Simulation summary

- orthorhombic Fe5 Ge1 Ni6 (Immm): r2SCAN modulus of rigidity (G) 79 GPa, modulus of elasticity in tension 208 GPa
- orthorhombic Ni3 P2 Y1 (Pmmn): r2SCAN modulus of rigidity (G) 83 GPa, modulus of elasticity in tension 214 GPa
- tetragonal Cl1 Nd1 O1 (P4/nmm): r²SCAN+rVV10 modulus of rigidity (G) 43 GPa, modulus of elasticity in tension 111 GPa
- tetragonal Al3 As4 Ga1 (I$\bar{4}$2m): r²SCAN+rVV10 modulus of rigidity (G) 45 GPa, modulus of elasticity in tension 113 GPa